Computed values

Compound, System, Method, Remark, Result
melt-quenched amorphous InGaZnO4 (quench rate 270 K/ps), "Ga atom (neighbours O at 1.84, 1.86, 1.87 and 1.88 Å; nearest metal Zn at 2.97 Å; 4.47 Å from the defect) at an O vacancy (charge +1; the missing O was bonded to 1 Ga and 2 Zn; nearest metals Ga at 1.6 Å, Zn at 2.0 Å, Zn at 2.4 Å, Ga at 2.7 Å and Ga at 2.7 Å)", HSE06 on r2SCAN geometries, a learned potential made the glass; this form is never the stable one in HSE06, spin-up minus spin-down s-electron count in the atomic PAW sphere 0.004 electrons; p-electron spin moment of the atom within its PAW sphere 0.004 electrons; d component of the site-projected spin magnetisation (PAW sphere) 0.001 electrons
non-crystalline In–Ga–Zn oxide with [In]:[Ga]:[Zn] = 1:3:2, "O atom (bonded to 2 Ga and 1 Zn; to 2 Ga and 2 Zn without the defect; 3.94 Å from the defect) at an O vacancy (charge +2; the missing O was bonded to 1 In, 1 Ga and 1 Zn; nearest metals In at 2.2 Å, Ga at 2.5 Å, Zn at 2.7 Å, Zn at 3.0 Å and Ga at 3.8 Å)", r2SCAN, "not checked against measurements; a learned potential made the glass; includes a lasting rearrangement of the glass; without the cell's charged background, about 0.2 eV higher per unit of positive charge; with the core hole its sign may differ", O 1s BE shift (initial state only) vs. mean O BE of the defect-free film -0.30 eV; initial-state O 1s core-level binding energy shift relative to the same atom in the defect-free structure -0.60 eV
organosilicate glass (SiCOH) with one methyl group to each Si (modelled as Si22C22O33H66), "one H2O molecule, at one cell's bottleneck, centred 1.65 Å from the nearest atom of the undisturbed glass, closest contact H to H 2.07 Å", PBE0-D3(BJ) on r2SCAN+rVV10 geometries, not checked against measurements; the glass is a bond-switching model; a lower path may be missing, "percolation barrier for permeation through the glass, measured from the free gas -0.08 eV; diffusion barrier (highest point on the lowest-barrier path through the glass, relative to the lowest-energy site) 0.43 eV"
borophosphosilicate glass with three B and two P to 14 Si (modelled as Si28B6P4O75), "reaction B-O + HCl → B-Cl + H-O of one molecule with one B-O bond, at one 1.37 Å bond picked for a low transition state, with the attacked B bonded to 3 O, and the leaving O to 1 B and 1 Si at an angle of 127° to the bond", r2SCAN+rVV10, "barely checked against measurements; the glass is a bond-switching model; probably about 0.2 eV too low, to judge by coupled cluster on molecules; the attacked bond doesn't fully break", saddle-point energy (isolated molecule + pristine glass taken as zero) 0.70 eV; E_act with respect to the molecule's most favorable state next to the bond 0.95 eV
gaseous Ni(OH), name: hydroxonickel, PBE0-D3(BJ)//ωB97X-D3(BJ), not checked against measurements, ionisation energy (vertical) 8.41 eV; adiabatic IE 8.31 eV; electron affinity (vertical) 1.05 eV
"hydroxylated monoclinic ZrO2(-111), with 4.5 bridging OH per nm²", "surface Zr atom (bonded to 6 O, and to O of the adsorbate; 1.5 Å below the adsorbate-free surface's top heavy atom) beside intact adsorbed acetic acid, coverage 0.75 per nm²", r2SCAN+rVV10, "at best metastable, as a reacted form is lower; a bond of the surface opens", length of the shortest zirconium–oxygen bond 2.09 Å; longest Zr–O bond 2.28 Å; Zr(surface)-O(adsorbate) bond distance 2.22 Å
hexagonal gallium(III) nitride, "Fe_Ga–V_N center, charge +3, spin 5/2, about C3v symmetry, nucleus: Ga with 4 N at 1.93 to 1.97 Å, 3.29 Å from the atom with the most spin, mean of 6 alike", HSE06, "the sign means little, as η is near 1", e²qQ/h for ⁶⁹Ga 9.25 MHz; η_Q 0.91
gaseous TiF4(thf)⁻, "doublet, anion of: tetrafluoro(tetrahydrofuran)titanium", ωB97X-D3(BJ), -, max. bond angle F-Ti-O 172 deg
aqueous reaction in which H3PO4 breaks the Sn-O bond of the Sn(OH)3-OSn(OH)2CH3 cluster (a model for a tin-oxo metal oxide resist), "3 added explicit waters, c(etchant) = 1 mol/L, via initial addition of the new group to the metal", PBE0-D3(BJ)/SMD//B3LYP-D4, "this method missed its lab check; rough, as its top isn't a saddle; the metal has fewer neighbors than in many solids, so may react far more easily than its film; the metal may hold too few waters; ωB97M-V's barriers on metals are below measured ones; forms with a further bridge, which can be much lower, were left out", ΔG‡ at 25 °C (maximum rise in G from the reactants or any prior minimum) 45.6 kJ mol⁻¹; per-bond log10 TST rate (rate in s⁻¹) for 1 M etchant at T = 25 °C 4.8
CH2CO adsorbed on Mo(110), -, detailed balance with unit sticking on rev-vdW-DF2, this method missed its lab check on binding energies, log10(k_des/s⁻¹) at 200 °C -11.5; log10(k_des/s⁻¹) at 300 °C -6.4; log10(k_des/s⁻¹) at 400 °C -2.9
reaction Mo(HN(CH3)2)N* → MoN* + HN(CH3)2* on Mo/N-terminated β-Mo2N(001), -, harmonic transition-state theory on optB88-vdW//rev-vdW-DF2, the same calculation in rev-vdW-DF2 missed its lab check on barriers; the program warned about an electronic state, log10 of the forward rate constant in s⁻¹ at 200 °C 1.9; log10 of the forward rate constant in s⁻¹ at 300 °C 3.9; log10 of the forward rate constant in s⁻¹ at 400 °C 5.3
Al replacing In near the interface of an amorphous HfO2 layer on amorphous In2O3, 3.0 angstroms inside the In2O3 (amorphous) from interface 1, HISS, one site in one model; the glass itself may hold the carrier; the same calculation in HSE06 missed its lab check, thermodynamic transition level ε(+2/0) relative to the valence band maximum of amorphous In2O3 2.05 eV
Si3H8* fragmentation step giving SiH3SiH2* + SiH3* on a NiSi(111) slab with an Ni/Si mixed termination, -, harmonic transition-state theory on RPBE//rev-vdW-DF2, "the reactant is unbound in this method, so this means little", log10 of the forward rate constant in s⁻¹ at 200 °C 2.5; log10 of the forward rate constant in s⁻¹ at 300 °C 3.9; log10 of the forward rate constant in s⁻¹ at 400 °C 4.9
unsupported 6-cation-layer (001) slab cleaved from ferroelectric o-Hf0.5Zr0.5O2 (Pca21), "polar c axis, alternating Hf and Zr planes, 2 H2O adsorbed on each surface per 26 Å² cell, surfaces labeled by the as-cut polarization", r2SCAN on r2SCAN+rVV10 geometries, not checked against measurements, ΔE_bulk of the parent phase relative to the m-phase (P21/c) 55.3 meV per cation
gaseous AlCl2(NMe2), name: dichloro(dimethylamido)aluminium, PBE0-D3(BJ)//ωB97X-D3(BJ), not checked against measurements, adiabatic IE 8.28 eV; electron affinity (adiabatic) 0.79 eV; anion VDE 1.84 eV
amorphous In-Ga-Zn oxide (In:Ga:Zn = 1:3:6), "Zn atom (neighbours O at 1.93, 1.94, 2.00 and 2.01 Å; nearest metal Zn at 2.95 Å; 4.66 Å from the defect) at an O vacancy (charge +1; the missing O was bonded to 1 Ga and 3 Zn; nearest metals Zn at 1.7 Å, Zn at 2.0 Å, Zn at 2.6 Å, Ga at 2.7 Å and Ga at 3.4 Å)", r2SCAN, not checked against measurements; a learned potential made the glass; the isotropic part lacks core polarization; this form is never the stable one in HSE06, isotropic ⁶⁷Zn hyperfine coupling constant 7.3 MHz; ⁶⁷Zn hyperfine principal value (smallest in magnitude) 6.9 MHz; intermediate-magnitude principal value of the ⁶⁷Zn hyperfine tensor 6.9 MHz; largest-magnitude principal value of the ⁶⁷Zn hyperfine tensor 8.2 MHz